DFT results

formula  case  method  remark  result
H/Si(100)-(2×1) at 1 ML coverage (one H on each dimerized Si)  band of the bend of SiH bonded to three Si (mixed with the symmetric Si-C stretch of CH3 bonded to Si; 2 modes per cell) at the reacting site after the step Si-H* + SiMe3Cl → Si-SiMe3* + HCl, cell covering 1.2 square nanometres  PBEsol  the product may have lower forms  intensity-weighted band centre (harmonic) 579 cm-1
OH-terminated α-cristobalite SiO2(101) with 4.9 single Si-OH groups per nm²  band of the rock of CH3 bonded to Si (mixed with the antisymmetric Si-C stretch of CH3 bonded to Si; the 3rd highest in wavenumber of 3 such; 2 modes per cell) at the reacting site before the step O-SiMe3* + Si2Cl6 → O-Si(SiCl3)Cl2* + SiMe3Cl (earlier: SiMe3(NMe2) binds at O-H and loses NMe2 as HNMe2; SiCl3 = trichlorosilyl), cell covering 1.6 square nanometres  r2SCAN+rVV10  such values missed their lab check in r2SCAN+rVV10; less sure, as it couples to atoms that were held  intensity-weighted band centre (harmonic) 666 cm-1; harmonic freq. (deuterated, H → D) 502 cm-1